Simulation summary

Calculations on the (100) surface of Ru(N2)2(CN)2 in Fmm2 with r2SCAN yield an IP of 5.42 eV. With HSE06, we obtain for orthorhombic Ta2Hg2O7 in No. 74 a calculated E_gap of 2.02 eV. In the lab, Ta2Hg2O7 (Fd-3m) shows a band gap of 1.8 eV (n-type electrode). Calculations on rhombohedral HfY2YbSe6 in No. 146 with HSE06 yield a calculated minimum direct band gap of 1.72 eV and a calculated band gap with SOC of 1.13 eV. With HSEsol, we obtain for Cu16Hg8Si7PoTe32 in Cm a calculated E_gap of 0.48 eV. With r2SCAN, we obtain for a (001)-oriented surface of orthorhombic TaUN3 in No. 62 an electron work function of 3.94 eV. With r2SCAN, we obtain for hexagonal W2TaC3 in No. 189 a density ρ of 15.06 g/cm3, a signed distance to the hull of all other phases (positive above) of 159 meV per atom, a cohesive energy per atom of 7.98 eV atom⁻¹ and a D(EF) of 0.36 per eV per atom. With r2SCAN, we obtain for cubic Ta16Ba13O48 in No. 225 a density ρ of 8.47 g/cm3, a signed distance to the hull of all other phases (positive above) of 23 meV per atom, a cohesive energy per atom of 6.97 eV atom⁻¹ and a D(EF) of 0.20 per eV per atom. With r2SCAN+rVV10, we obtain for tetragonal TiZr3Pb4O12 in No. 107 a volume per atom of 14.0 Å3/atom. Calculations on tetragonal MnNi4Mg3O8 in No. 139 with r2SCAN+U yield a density ρ of 5.41 g/cm3 and a signed distance to the hull of all other phases (positive above) of 16 meV per atom. Calculations on a (101)-oriented surface of orthorhombic SrCs2Br4 in No. 64 with r2SCAN yield a specific surface energy of 0.16 J/m^2. With HSE06, we obtain for monoclinic Al5Sc4La6SiO23N in No. 5 a calculated E_gap of 3.56 eV. Calculations on zinc-blende PbTe with r2SCAN+rVV10 yield a net magnetic moment μ of 0.00 μB per atom. With r2SCAN, we obtain for the (010) surface of Cu2SeS in Pna21 a specific surface energy of 0.43 J/m^2. Calculations on the neutral V_Mn defect in orthorhombic Al4Ni3Mn in No. 65 with r2SCAN yield a total magnetic moment change ΔM upon vacancy formation of 3.41 Bohr magnetons. Calculations on rhombohedral Al7Ga2 in No. 166 with r2SCAN yield a volume per atom of 16.3 Å3/atom. With a learned potential, we obtain for rhombohedral ZnRe6Mo2W3Hf6 in No. 166 (pair: Re W) a lowest two-atom swap energy from a machine-learned potential (MLIP-relaxed cells, no DFT relaxation) of -0.14 eV and an energy above the parent crystal of the most favorable other chemical ordering, from a machine-learning interatomic potential in cells optimized by it and not by DFT (smallest cells, or any if clearly below the parent) of -8 meV per atom. With r2SCAN+rVV10, we obtain for SrBi4ZnO12 in P21/m a density ρ of 7.32 g/cm3, a signed distance to the hull of all other phases (positive above) of 93 meV per atom and a cohesive energy per atom of 3.95 eV atom⁻¹. Calculations on triclinic V8Bi7BaO32 in No. 1 with r2SCAN yield a density ρ of 6.39 g/cm3, a signed distance to the hull of all other phases (positive above) of 36 meV per atom and a cohesive energy per atom of 5.21 eV atom⁻¹. Calculations on orthorhombic AlZn2AsSe2 in No. 44 with G0W0 with spin-orbit coupling yield a calculated E_gap of 2.70 eV. With r2SCAN, we obtain for triclinic Nb4LiO8 in No. 2 a density ρ of 5.81 g/cm3, a cohesive energy per atom of 6.49 eV atom⁻¹ and a D(EF) of 0.157 per eV per atom. With r2SCAN, we obtain for rhombohedral Co3FeTi2 in No. 166 a mean energy for a set of vacant lattice sites of 2.07 eV. With diffusion Monte Carlo on cohesion (with LDA's fixed nodes), we obtain for rhombohedral SnNaP in No. 160 a DMC cohesive energy of 2.95 eV atom⁻¹. With r2SCAN, we obtain for Rb3Ba10Cu2Nb15O50 in Pm a density ρ of 5.32 g/cm3, a signed distance to the hull of all other phases (positive above) of 28 meV per atom and a cohesive energy per atom of 6.32 eV atom⁻¹. Calculations on Cs3AuI2 in P4/mmm with r2SCAN+rVV10 yield a volume per atom of 43.7 Å3/atom. Calculations on trigonal Sn3GaI5Cl4 in No. 147 with r2SCAN yield a volume per atom of 39.1 Å3/atom. With r2SCAN, we obtain for a neutral O vacancy in CuAl5O9 in P-3 a total magnetic moment change ΔM upon vacancy formation of -2 Bohr magnetons. With PBEsol, we obtain for hexagonal SnZr4B2N2 in No. 187 a calculated E_gap of 0.00 eV. With RPBE, we obtain for a (110)-oriented surface of tetragonal Ba2CBi in No. 122 (remark: relaxed again to a volume 8% larger than its try's) a DFT (RPBE) adsorption energy for N* of -0.72 eV. With r2SCAN, we obtain for a (110)-oriented surface of orthorhombic Mg2PI in No. 33 (remark: perhaps lowered by a distortion) a specific surface energy of 0.42 J/m^2. With r2SCAN, from the Fermi surface, we obtain for tetragonal AlMn in No. 141 a direction-averaged plasma frequency of 4.63 eV. With r2SCAN, we obtain for orthorhombic Hf3Sc5 in No. 38 a density ρ of 6.70 g/cm3, a cohesive energy per atom of 4.87 eV atom⁻¹ and a D(EF) of 1.306 per eV per atom. Calculations on a (110)-oriented surface of cubic LiSbSe2 in No. 227 with r2SCAN+rVV10 yield a specific surface energy of 0.45 J/m^2.